Simulation summary

According to HSE06, CdMn3Ti2O8 in Imm2 has a largest atom-resolved magnetic moment of 4.17 Bohr magnetons, a volume magnetization μ0M of 0.00 T and an energy change from FM to the most stable non-FM ordering of -39 meV per magnetic atom.
At the r²SCAN+U level, layered LiVO2 (remark: the magnetic order is undecided) shows a largest atom-resolved magnetic moment of 1.48 Bohr magnetons and a volume magnetization μ0M of 0.00 T.
According to HSE06, LiLa4MoRe2O12 in P-1, No. 2 has a calculated band gap of 2.18 eV.
At the r²SCAN+rVV10 level, K3Mn5Al2O14 in Cm, No. 8 shows a mean atomic volume of 12.9 Å³ per atom.
At the r²SCAN+U level, Mg10Mn2V3O15 in Cm, No. 8 shows a largest atom-resolved magnetic moment of 4.17 Bohr magnetons and an energy change from FM to the most stable non-FM ordering of -137 meV per magnetic atom.
According to r²SCAN, Ti3WN6 in P-3 has a mean atomic volume of 13.1 Å³ per atom.
According to r²SCAN, the (100) surface of Y2NF3 in P42/mcm has a surface energy of 0.93 J/m².
At the r²SCAN+rVV10 level, SiTeSe in C2/m shows a ρ of 4.09 g cm⁻³, an energy above the convex hull of competing phases of 31 meV per atom and a cohesive energy Ec of 3.59 eV per atom.
According to r²SCAN, MnCo3Ga4 in P4/mmm, No. 123 has a net spin moment of 0.27 μ_B/atom.
According to r²SCAN, V2Mo2C3 in C2/m, No. 12 has a shear modulus of 166 GPa and a Young's modulus E of 409 GPa.
According to r²SCAN, Fe2CoNi2Pt in P4/mmm, No. 123 has a calculated band gap of 0.00 eV.
According to r²SCAN+rVV10, C6Te2F12 in P21/c, No. 14 has a net spin moment of 0.00 μ_B/atom.
At the G₀W₀@HSE06 level, FeMoO4 in C2/m, No. 12 (start: HSE06) shows a bandgap from single-shot GW on top of HSE06 of 1.68 eV, a minimum direct quasiparticle gap within a single spin channel (G_0W_0, HSE06 starting point) of 1.70 eV, a CBM spin splitting ΔE_CBM (G₀W₀/HSE06) of 0.00 eV and a VBM spin splitting (G0W0, HSE06 starting point) of 0.00 eV.
According to HSE06, K2CuMn2(SeH)Se3 in Aem2, No. 39 has a calculated Eg (direct) of 2.72 eV.
At the r²SCANh level, Y3ScP4 in R-3m, No. 166 shows a formation energy per atom of -1.84 eV per atom.
At the r²SCAN+U+rVV10 level, Ni3Si4O12 in P-1, No. 2 shows a K0 of 52 GPa.
At the r²SCAN+DMFT at 600 K with a fixed double counting, paramagnetic level, MoMnC in P21/c, No. 14 (double counting: fixed, bands: r2scan, kelvin: 600) shows a DMFT-calculated electronic gap of the paramagnet of 0.0 eV, a largest long-time local moment (z component, paramagnetic DMFT) of 1.00 Bohr magnetons and a largest instantaneous local magnetic moment along one axis from DMFT of 2.21 Bohr magnetons.
According to r²SCAN+rVV10, VPt2Sb3 in Cm, No. 8 has a calculated band gap of 0.00 eV.
At the r²SCAN level, La2FeTe4 in P21/m (remark: the magnetic order is undecided) shows a net spin moment of 0.42 μ_B/atom.
According to r²SCAN+rVV10, Cr2RuSb6 in P21/c, No. 14 has a mean atomic volume of 22.3 Å³ per atom.
At the r²SCAN level, Y3ThFe6Rh2Ge8 in Cm, No. 8 shows a mean atomic volume of 17.2 Å³ per atom.
At the r²SCAN+rVV10 level, rock-salt LiF shows a calculated band gap of 10.38 eV. In the lab, LiF (Fm-3m) shows a band gap of 13.7 eV (rock salt, mostly low-temperature values).
According to r²SCAN, Ti2GeWN6 in R3, No. 146 has a mean atomic volume of 10.4 Å³ per atom.
According to r²SCAN, PtCrO4 in I41md, No. 109 has a net spin moment of 0.33 μ_B/atom.